Calculated properties

compound; symmetry; functional; E_g^dir (evGW₀) [eV]
antiperovskite lithium oxide bromide; Pm-3m; evGW0 from r²SCAN; 7.41